Calculated properties

Cd3Hg3S5Te (No. 156) by GGA-PBEsol -> crystallographic density D_x 6.385 g/cm^3, mean nearest-neighbour distance 2.559 Å, a-axis length 4.215 Å, length of lattice vector c 20.74 Å, mean bond length between the Hg site and its 4 nearest neighbours 2.562 Å
WTi3O8 (No. 12) by GGA-PBEsol (remark: doubtful) -> enthalpy of formation -2.82 eV per atom